First-principles data

[DD-PBE0 on HSE06 geometries] rutile SnO2 (space group P42/mnm), Hg on Sn's site, charge -1, spin 1/2, about C2h symmetry, nucleus: Hg with 6 O at 2.14 to 2.31 Å, part of the defect and with the most spin (remark: the isotropic part lacks core polarization): isotropic ¹⁹⁹Hg hyperfine coupling a = -1638 MHz, anisotropic ¹⁹⁹Hg hyperfine constant b (A∥ = a + 2b) = -169 MHz